Computed values

With LAK ΔSCF on r²SCAN geometries, we obtain for an In atom (with a share of the trapped electrons; neighbours O at 2.10, 2.17 and 2.22 Å; nearest metal Ga at 2.57 Å; 5.11 Å from the defect) at an O vacancy holding one H (charge -1; as H on metal; the missing O was bonded to 1 In, 1 Ga and 2 Zn; nearest metals Zn at 1.9 Å, Zn at 2.1 Å, In at 2.7 Å, Ga at 2.7 Å and Zn at 3.1 Å) in a-InGaZnO4 (remark: not checked against measurements; a learned potential made the glass; metals trap two of the electrons, and in HSE06 such forms are almost never as stable as charge +1; without the cell's charged background, about 0.2 eV higher per unit of positive charge) a core-level In 3d binding-energy shift (relative to its element's mean in the defect-free film) of -0.51 eV.
With PBE0-D3(BJ)/SMD//B3LYP-D4 with no outer waters, we obtain for the aqueous equilibrium [MoO(O2)2(OH)]⁻ + H2O2 ⇌ [MoO(HO2)(O2)2(H2O)]⁻ (ligand, in any protonation state: peroxide) (remark: not checked against measurements, and ωB97M-V/SMD's mean absolute error on binding constants is 8.1 log units) a log10 of the equilibrium constant at 25 °C of -2.1.
Calculations on an N atom (in C6H16NSi; bonded to 2 C and Si; accepting an H bond from O) of the adsorbed product of the step O-H* + SiMe3(NEt2) → O-SiMe2(NEt2)* + CH4 on α-cristobalite SiO2(101) surface with 4.9 single silanol groups per nm² (adsorbed at an areal density of 0.61/nm²) with HSE06 ΔSCF on r²SCAN+rVV10 geometries (remark: its lab check passed, but had no case like this; the product may have lower forms) yield a core-level N 1s binding energy (from the vacuum level of the adsorbate-free surface, calibrated to one measured line) of 404.27 eV.
Calculations on an O atom (bonded to 2 In and 1 Ga; 3.12 Å from the defect) at interstitial H (charge -1; as a hydroxyl; nearest metals Zn at 2.5 Å, Ga at 2.8 Å, In at 2.8 Å, In at 3.0 Å and In at 3.0 Å) in amorphous In-Ga-Zn oxide (In:Ga:Zn = 2:1:1) with HSE06 on r²SCAN geometries (remark: such values missed their lab check; a learned potential made the glass; it may ionize in a larger cell; metals trap two of the electrons, and in HSE06 such forms are almost never as stable as charge +1) yield a quadrupole coupling C_Q of ¹⁷O of 5.33 MHz.
With r²SCAN+rVV10//rev-vdW-DF2, we obtain for transfer of one H atom from adsorbed cyclo[CH2CH2CH2CHCH] to the surface, giving cyclo[CH2CH2CHCHCH]*, on the aluminum-terminated (110) facet of Al3Ti (remark: the same calculation in rev-vdW-DF2 missed its lab check) an activation barrier from the adsorbed reactant of 1.14 eV and an energy of the transition state relative to the gas-phase reactant of 0.58 eV.
Calculations on the gas-phase dissociation Ir(O)H2 → IrH2 + O with PBE0-D3(BJ)//ωB97X-D3(BJ) (remark: not checked against measurements) yield a bond dissociation energy at 0 K of 4.47 eV.
Calculations on C15 NaPt2 in Fd-3m (r2SCAN structure) with r²SCAN with spin–orbit coupling + Boltzmann transport with a constant mean free path (remark: the same calculation in r2SCAN missed its lab check) yield an apparent carrier density from the size of the mean Hall coefficient at 295 K of 3.44 ×10²² cm⁻³ and a Hall mobility at 295 K per nm of mean free path of 1.31 cm²/(V s).
With r²SCAN+rVV10, we obtain for one Ag atom on a free-standing 1H-WSe2 sheet with an O impurity on one Se site of the upper surface (remark: this method missed its lab check) a binding energy (at its deepest site, against the free atom, positive if bound) of 0.80 eV, an energy relative to the free atom (at the transition state for passing through) of 3.62 eV, an energy relative to bulk Ag (at its deepest site) of 2.37 eV, an energy relative to bulk Ag (at the transition state for passing through) of 6.78 eV, an energy relative to an adatom on the pristine sheet (at its deepest site) of -0.09 eV and an energy relative to an adatom on the pristine sheet (at the transition state for passing through) of 4.33 eV.
Calculations on sphalerite-type AlN with Zn and V occupying 4.17% and 2.08% of the cation sublattice, respectively (zero pressure, one Al45Zn2VN48 SQS) with PBEsol (remark: not checked against measurements) yield an energy relative to the wurtzite phase of 49.8 meV per formula unit.
Calculations on the reaction cyclo[CH(O)CH2CH2CHCHCH2CH2CH]* → cod* + O* on Cu(111) (cod: 1,5-cyclooctadiene) with RPBE//rev-vdW-DF2 (remark: not checked against measurements) yield a reaction energy (each species adsorbed separately) of -0.04 eV.
With PBEsol on HSE06 geometries, we obtain for a P-for-O substitution (P_{O}) in monoclinic HfO2 in P21/c (charge +2, spin 1/2, on the O site with 3 Hf at a mean 2.08 Å, about C1 symmetry, nucleus: O with 3 Hf at 2.07 to 2.17 Å and 1 P at 2.36 Å, 2.36 Å from the atom with the most spin) (remark: this charge is never the stable one) an isotropic ¹⁷O hyperfine coupling a of -16.6 MHz, an axial ¹⁷O hyperfine coupling b (A∥ = a + 2b) of -8.69 MHz, a quadrupole coupling eQVzz/h of ¹⁷O of 1.54 MHz and a net spin on the atom (in its Voronoi cell) of 0.058 electrons.
With rev-vdW-DF2, we obtain for Sn_Mo in Mo(100) (site depth 1.4 Å) a height of Sn above the clean surface's top atoms of -0.92 Å, a displacement of Sn from the lattice site of 0.52 Å, a distance from Sn to the nearest Mo of 2.93 Å, a Bader charge of Sn of -0.25 e and a largest displacement of a host atom of 0.74 Å.